| Formula | Case | Functional | Remark | a [Å] | c-axis lattice constant [Å] |
|---|---|---|---|---|---|
| planar-constrained hexagonal h-ZnO with 16.7% of the cations replaced by Mg | pinned to the wurtzite polymorph's (0001) surface mesh, biaxial in-plane strain of 0%, cation disorder from a single Zn40Mg8O48 SQS | DFT (LDA) | not checked against measurements | 3.195 | 4.751 |